K2LiNbO4 (space group C2/m); r2SCAN; minimum Nb–O interatomic distance: 1.84 Å; minimum Li–O interatomic distance: 1.96 Å; minimum K–O interatomic distance: 2.62 Å
Pb2K2Se2S (space group No. 12); r²SCAN+rVV10; minimum Pb–Se interatomic distance: 2.78 Å; minimum Pb–S interatomic distance: 2.82 Å; minimum K–S interatomic distance: 3.11 Å
C10H22Cl4Cu2N2 (space group No. 14); r²SCAN+rVV10; minimum N–H interatomic distance: 1.03 Å; minimum H–C interatomic distance: 1.09 Å; minimum H–Cl interatomic distance: 2.12 Å; minimum Cu–Cl interatomic distance: 2.20 Å
CoMg4Y (space group No. 51); r2SCAN; minimum Mg–Co interatomic distance: 2.68 Å; minimum Y–Co interatomic distance: 2.78 Å